alpha-Al2O3, point defect La(Al), charge +1, spin 1/2, about C1 symmetry, nucleus: Al with 6 O at 1.78 to 2.05 Å, 2.01 Å from the atom with the most spin
functional: PBEsol on HSE06 geometries
²⁷Al CQ: 5.61 MHz
net unpaired spin inside the atomic Voronoi polyhedron: -0.005 electrons

wurtzite AlN (P63mc), P on Al's site, charge -3, spin 1/2, about C1 symmetry, nucleus: Al with 4 N at 1.85 to 1.90 Å, 4.67 Å from the atom with the most spin
functional: HSE06
remark: this charge is never the stable one
²⁷Al CQ: -3.15 MHz
EFG asymmetry parameter η: 0.65
net unpaired spin inside the atomic Voronoi polyhedron: 0.006 electrons
s contribution to the site's PAW-sphere spin magnetisation: 0.001 electrons
net p-electron spin within the atom's projector augmented-wave sphere: 0.002 electrons
Nd↑ − Nd↓ in the atom's PAW sphere: 0.001 electrons